First-principles data

[r²SCAN] LiFeAlH6 in R3, (20-25) surface, no spin (remark: may be polar): specific surface energy = 0.37 J/m^2
[r²SCAN+rVV10] arsenic pentafluoride in P6_3/mmc, (10-11) facet: specific surface energy = 0.11 J/m^2
[r²SCAN] barium zincate in P3_121, (0001) facet: specific surface energy = 0.92 J/m^2
[r²SCAN+rVV10] Pb2Ti4O9F2 in C2/m, (110) facet: specific surface energy = 0.83 J/m^2
[r²SCAN+rVV10] CoGa2 in P4/mmm, (101) facet, no spin: specific surface energy = 1.75 J/m^2
[r²SCAN] Li2BaTe2 in P-3m1, (01-11) facet: specific surface energy = 0.25 J/m^2
[r²SCAN] barium tetrahydroaluminate in R-3m, (10-11) facet: specific surface energy = 0.14 J/m^2
[r²SCAN] BaCa2MgSi2O8 in P-3, (01-11) facet: specific surface energy = 1.11 J/m^2
[r²SCAN] Ba3NiSb2O9 in P-3m1, (10-12) facet: specific surface energy = 0.93 J/m^2
[r²SCAN] Nb3Co3C in Fd-3m, (311) facet: specific surface energy = 2.75 J/m^2
[r²SCAN] MgBe2Te3 in Cc, (101) surface: specific surface energy = 0.37 J/m^2
[r²SCAN+rVV10] Ba2AlSbS5 in Pnma, (011) facet: specific surface energy = 0.38 J/m^2
[r²SCAN] BiCu3Mn4O12 in Im-3, (310) facet: specific surface energy = 1.33 J/m^2
[r²SCAN+rVV10] PON9 in P2_1/c, (021) facet: specific surface energy = 0.16 J/m^2
[r²SCAN] tetragonal spinel copper(II) chromite, (211) facet (remark: may be polar): specific surface energy = 1.58 J/m^2
[r²SCAN] Cs3HSe2O8 phase III, (201) facet: specific surface energy = 0.19 J/m^2
[r²SCAN+rVV10] BaSrSiS4 in P21/m, (011) surface: specific surface energy = 0.48 J/m^2
[r²SCAN] V8Ga in R-3, (10-10) facet: specific surface energy = 2.33 J/m^2
[r²SCAN] LiCaMgSiN3 in C2/m, (111) facet: specific surface energy = 1.35 J/m^2
[r²SCAN] A15 V3Ir in Pm-3n, (110) facet: specific surface energy = 3.37 J/m^2
[r²SCAN] Zr3ZnS in Cmcm, (023) surface: specific surface energy = 1.49 J/m^2
[r²SCAN] BaCuSn2 in Cmcm, (131) surface: specific surface energy = 0.58 J/m^2
[r²SCAN] half-Heusler MgCuSb in F-43m, (100) facet: specific surface energy = 0.89 J/m^2
[r²SCAN] bismuth trioxide in P-3m1, (11-22) facet (remark: perhaps lowered by a distortion): specific surface energy = 0.23 J/m^2